DFT results

* ZrC (Fm-3m, cubic), Ti in solid solution, rich limits from the elemental reference phases or the onset of spontaneous vacancy formation, neglecting secondary compound phases: DFT (r2SCAN) (remark: this method missed its lab check; this route is in doubt) equilibrium activation energy for diffusion by the Zr vacancy mechanism, relative to its most stable site (Zr-rich limit) 12.00 eV, C-rich equilibrium activation enthalpy of diffusion via V_Zr, with its most stable site as the zero of energy 10.85 eV
* ZrN (Fm-3m, cubic), K in solid solution, rich limits from the elemental reference phases or the onset of spontaneous vacancy formation, neglecting secondary compound phases: RPBE on r2SCAN geometries (remark: the same calculation in r2SCAN missed its lab check) equilibrium activation energy for diffusion by the Zr vacancy mechanism, relative to its most stable site (Zr-rich limit) 5.85 eV, N-rich equilibrium activation enthalpy of diffusion via V_Zr, with its most stable site as the zero of energy 3.88 eV
* ZrB₂ (P6/mmm, hexagonal), Ca in solid solution, rich limits from the elemental reference phases or the onset of spontaneous vacancy formation, neglecting secondary compound phases: PBEsol on r2SCAN geometries (remark: the same calculation in r2SCAN missed its lab check; may not be converged with the cell's size; this route is in doubt) equilibrium activation energy for diffusion by the Zr vacancy mechanism, relative to its most stable site (Zr-rich limit) 11.81 eV, B-rich equilibrium activation enthalpy of diffusion via V_Zr, with its most stable site as the zero of energy 8.56 eV